Calculated properties

bare Ir(111), ordered monolayer of the phosphonic acid C18H39O3P (R-PO(OH)2 → RPO3* + H2, R = octadecyl), 4.49 molecules per nm², 2 per cell | r²SCAN+rVV10 on rev-vdW-DF2 geometries (remark: not checked against measurements; a thicker slab probably binds a little more strongly) | energy of reaction per attached molecule starting from the unfunctionalised substrate and the gas (negative if downhill) -2.67 eV